{"compound": "IrCo3Si4", "space_group": "R3", "method": "LDA", "calculated VBM–CBM gap [eV]": 0.0}
{"compound": "ZnSn3O4", "space_group": "I4mm", "method": "SevenNet-l3i5+D3(BJ) (machine-learned potential)", "ΔHf [eV/atom]": -1.3}